CuPt-ordered In2PAs (space group R3m), Pb substituting for In (next to 3 As and 1 P), 1 in 14 / r²SCAN (remark: doubtful) / substitution energy 1.4 eV
W2SSe3 (space group P3m1), Sb_Se (site 2 of 3), 1 of 12 replaced / GGA-PBE / theoretical largest eigenvalue gap in the neighborhood of the Fermi level 0.640 eV / theoretical HOMO-LUMO energy gap ΔEHL 0.000 eV